- BaSrZnAs2 in Cmc21, no. 36: r2SCAN meta-GGA cell length a 4.424 angstrom, b-axis length 17.16 angstrom, lattice constant c 7.606 angstrom
- RbK2SbBr6 in R3, no. 146, iodine at the bromine position (site 2 of 2), 1 in 18: DFT (PBEsol) cell length a 8.070 angstrom, lattice constant c 20.81 angstrom, ⟨dNN⟩ at the dopant site 3.019 angstrom, atomic volume change ΔΩ/Ω0 1.035 %
- Sn2Pt3S3Se7 in P3m1, no. 156, neutral selenium vacancy (site 4 of 7), 45-atom cell: r2SCAN meta-GGA electronic density of states near the Fermi level (within about 0.4 eV) 0.185 states/eV per atom
- Na10SrSn12 in I-43m, neutral Na-on-Sn antisite, 46-atom cell: r2SCAN meta-GGA mean outward relaxation of the nearest neighbours around the defect 0.219 angstrom, largest host-atom relaxation distance 0.835 angstrom
- Pd8As2P in C2/m, no. 12: HSE06 hybrid DFT theoretical energy gap 0.00 eV
- PbSnSSe in P21/m, no. 11, neutral sulfur-on-lead antisite defect, 32-atom cell: r2SCAN meta-GGA mean outward relaxation of the nearest neighbours around the defect 0.105 angstrom, largest host-atom relaxation distance 0.515 angstrom
- OsRuP4 in P2/m, (110) surface, 7.5 Å film: vdW-DF-cx (remark: doubtful: it includes the strain energy of another functional's geometry) surface energy σ 2.01 J m-2
- Heusler MnPd2Sn: r2SCAN+rVV10 net magnetization 1.09 μ_B/atom; vs experiment: saturation moment per atom 1.05 μB
- CdIn4As4Se in R3m, no. 160, (11-20) surface, 6.5 Å film: HSE06 hybrid DFT electron affinity (EA) 4.21 eV
- TaMn4Rh in F-43m, Ru substituting for Rh, 1 in 4: r2SCAN meta-GGA cell length a 6.632 angstrom, average bond length at the dopant site (16 nearest neighbors) 2.780 angstrom, atomic volume change ΔΩ/Ω0 -0.120 %
- Cd2HgO3 in Cc, no. 9: PBEsol+D3 (remark: doubtful: it includes the strain energy of another functional's geometry) ΔEf -1.11 eV atom⁻¹
- K2AgVSe4 in Fddd, no. 70, (100) surface, 7.3 Å film: HSE06 hybrid DFT net magnetization 0.10 μ_B/atom